Calculated properties

| formula | symmetry | case | theory | remark | result |
|---|---|---|---|---|---|
| gaseous SiMe3(OMe) | - | name: methoxytrimethylsilane | G0W0@ωB97X-D3(BJ)//ωB97X-D3(BJ) | - | binding energy of occupied level 1 counted down from the HOMO, degenerate levels counted once 10.2 eV; binding energy of occupied level 2 counted down from the HOMO, degenerate levels counted once 10.7 eV; binding energy of occupied level 3 counted down from the HOMO, degenerate levels counted once 11.6 eV; binding energy of occupied level 4 counted down from the HOMO, degenerate levels counted once 11.7 eV; binding energy of occupied level 5 counted down from the HOMO, degenerate levels counted once 13.7 eV; binding energy of occupied level 6 counted down from the HOMO, degenerate levels counted once 13.8 eV |
| the reaction cyclo[C(CH3)(O)CHCHCHCH]* → (MeCp)* + O* on Pt(111) | - | - | rev-vdW-DF2 | not checked against measurements | reaction energy with each species adsorbed separately -0.17 eV |
| MgO | - | Li_Mg–Na_Mg center, most stable configuration of each charge state | HSE | the supercell may bias an open shell's anisotropy; not checked against measurements | lower bound over defect orientations of the formation energy change per unit tensile biaxial strain in the (001) plane, charge -1, Fermi level at VBM -100 meV/%; maximum dE_f/dε over defect orientations for biaxial tensile strain in the (001) plane, q = -1, EF at the VBM -79 meV/%; rate of change of the formation energy with uniaxial-stress tensile strain along [110], q = -1, Fermi energy at the valence band edge, lowest value over orientations -66 meV/%; maximum strain derivative of the defect formation energy over orientations, uniaxial tension along [110], charge state -1, Fermi level at the VBM -17 meV/% |
| interstitial H near the interface of HfO2/SiO2 on Si(110) | - | 3.4 Å into the Si from interface 1, the upper (110) face of Si against SiO2, bonded to 2 Si at charge +1, bonded to 1 Si at charge -1 | TASK | one site in one model; a metastable level in HSE06; the same calculation in HSE06 missed its lab check | thermodynamic charge-state transition energy (+1/0) from the top of the silicon valence band 0.66 eV |
| amorphous In-Zn oxide (In:Zn = 1:5) | - | O atom (bonded to 4 Zn; 3.74 Å from the defect) at interstitial H (charge -1; as a hydroxyl; nearest metals Zn at 2.5 Å, Zn at 2.6 Å, Zn at 2.6 Å, Zn at 2.7 Å and In at 2.7 Å) | r²SCAN | not checked against measurements; a learned potential made the glass; it may ionize in a larger cell; metals trap two of the electrons, and in HSE06 such forms are almost never as stable as charge +1; includes a lasting rearrangement of the glass; without the cell's charged background, about 0.2 eV higher per unit of positive charge; with the core hole its sign may differ | initial-state contribution to the O 1s binding energy shift from the average over O atoms in the defect-free film 0.15 eV; defect-induced initial-state shift in the O 1s binding energy of the same atom 0.06 eV |
| amorphous indium zinc oxide with an atomic In:Zn ratio of 2:1 | - | In atom (bonded to 4 O; 3.61 Å from the defect) at an O vacancy holding one H (charge +1; as H on metal; the missing O was bonded to 3 In and 1 Zn; nearest metals In at 2.1 Å, In at 2.2 Å, In at 2.5 Å, Zn at 2.7 Å and In at 3.6 Å) | HSE06 on r²SCAN geometries | such values missed their lab check, which had only other elements; a learned potential made the glass; includes a lasting rearrangement of the glass; the sign means little, as η is near 1 | ¹¹⁵In quadrupole coupling C_Q (eQV_zz/h) -268 MHz |
| AlN | - | Hf_Al–Va_Al center, charge +1, spin 3/2, about Cs symmetry, nucleus: Hf with 4 N at 1.96 to 2.07 Å, part of the defect, 4.47 Å from the atom with the most spin | PBEsol on HSE06 geometries | the ground state is unsure; the isotropic part lacks core polarization | isotropic component of the ¹⁷⁷Hf hyperfine tensor -2.97 MHz; ¹⁷⁷Hf anisotropic hyperfine parameter b (A∥ = a + 2b) 0.70 MHz |
| NiCl adsorbate on Ni2Al3(10-11), Al-terminated | - | - | rev-vdW-DF2 | - | net adsorbate charge (Bader partitioning of the electron density) -2.25 e; change in work function due to adsorption of one adsorbate per 1.21 nm² 0.32 eV; highest harmonic wavenumber of the adsorbate 284 cm⁻¹ |
| 2×1-reconstructed Si(100) surface with each dimer atom capped by a single hydrogen atom | - | reaction Si-H* + Ti(C5Me5)(OMe)3 → Si-Ti(C5Me5)(OMe)2* + MeOH (ligand exchange on a hydrogen-ended surface), calculated in a cell of 1.18 square nanometers | RPBE//r²SCAN+rVV10 | not checked against measurements; the saddle may be that of another motion | barrier height ΔE‡ referenced to the adsorbed reactant state 1.32 eV; ETS relative to the separated reactants 2.01 eV; backward activation energy from the adsorbed product complex -0.28 eV; overall energy barrier including desorption (largest rise from any state to a subsequent one) 2.29 eV |
| Hf | P63/mmc, #194 | cleavage along the (10-10) plane, cut across the 1.84 Å interlayer gap | r²SCAN+rVV10 on r²SCAN geometries | not checked against measurements; r2SCAN probably overstates the clean faces' magnetism | work of cleavage into two relaxed (1×1) surfaces 4.52 J/m²; unrelaxed cleavage energy (total for both faces) 4.58 J/m²; σ_max of the rigid traction–separation curve (estimated at the r²SCAN peak position) 22.4 GPa |
| sapphire (Al2O3) | - | Ge_Al–La_Al center, charge 0, spin 1/2, about C1 symmetry, nucleus: O with 2 Al at 1.81 to 1.94 Å, 1 Ge at 1.98 Å and 1 La at 2.15 Å, 1.98 Å from the atom with the most spin | r²SCAN on HSE06 geometries | this charge is never the stable one; in a test radical the isotropic part was over 25% off the all-electron value | isotropic hyperfine interaction with the oxygen-17 nucleus -39.9 MHz; anisotropic part b of the ¹⁷O hyperfine interaction (A∥ = a_iso + 2b) -10.4 MHz |
| clean anatase-TiO2(101) slab | - | surface Ti atom (bonded to 5 O, and to Cl of the adsorbate; 0.8 Å below the adsorbate-free surface's top heavy atom; one of 3 alike) beside intact adsorbed HfCl4, coverage 0.86 × 10¹⁴ cm⁻² | PBEsol ΔSCF on r²SCAN+rVV10 geometries | its lab check passed, but had no case like this; its calibration, in a metal, may not carry over; less sure, as electrons probably drifted into a level that the hole pulls down; less sure for a transition metal in a compound | Ti 2p3/2 binding energy (referenced to the vacuum level of the adsorbate-free surface, calibrated to one measured line) 462.95 eV |
| clean β-Si3N4(0001) surface | - | N atom (bonded to 2 C and Ti, and to Si of the surface; one of 3 alike) of intact adsorbed Ti(NMe2)4, coverage 0.67 × 10¹⁴ cm⁻² | r²SCAN ΔSCF on r²SCAN+rVV10 geometries | its lab check passed, but had no case like this; the surface is metastable, as it has a lower form; at best metastable, as a reacted form is lower | N 1s binding energy (referenced to the vacuum level of the adsorbate-free surface, calibrated to one measured line) 405.29 eV; ΔBE(N 1s) vs. the substrate peak 2.65 eV; N 1s CLS in the initial-state approximation, relative to the substrate peak 2.73 eV; final-state (screening) contribution to the N 1s binding energy shift from the substrate line -0.08 eV |
| short-circuited TiN(111)/HfO2(001)/TiN(111) capacitor with a polar Pca2_1 film and Ti-terminated electrodes | - | 8 cation planes thick, rock-salt TiN strained to fit the film, abrupt single-domain model, polarization counted from cubic fluorite, polarized from bottom to top, with one O moved from the film's outermost layer into the electrode at the bottom interface, one per 79 Å², neutral cell, planes counted from the interface that the polarization points away from | r²SCAN+rVV10 | not checked against measurements; an electrode reconstructed; the defect may be spread over several sites | shift of the local bands in cation layer 7 caused by the defect, measured from the Fermi energy 0.02 eV; shift of the local bands in cation layer 8 caused by the defect, measured from the Fermi energy 0.00 eV |
| Nb4N3 | I4/mmm, #139 | bound O–vacancy pair, with the vacancy on the N site,, energetically preferred N site, O adjacent to 6 Nb, includes forming the vacancy, O2 gas as the oxygen source, removed atom going to pure nitrogen | r²SCAN | not checked against measurements | E_sol (no ZPE) -1.32 eV; heat of solution with zero-point correction -1.30 eV |
| O3 on clean Nb(110) | - | coverage 0.81 per nm², reacted: split into 3 × O (on Nb), 2 O-O bonds opened | rev-vdW-DF2 | - | shortest adsorbate–surface O–Nb distance 2.01 Å |